| compound | space group | method | lattice constant a [Å] | lattice constant b [Å] | lattice constant c [Å] | density [g/cm³] | mean distance to the nearest neighbour [Å] | shortest distance from Ni to its first shell of neighbours [Å] |
|---|---|---|---|---|---|---|---|---|
| NiAuSn8 | #21 | GGA-PBEsol | 6.400 | 11.43 | 6.428 | 8.515 | 2.713 | 2.697 |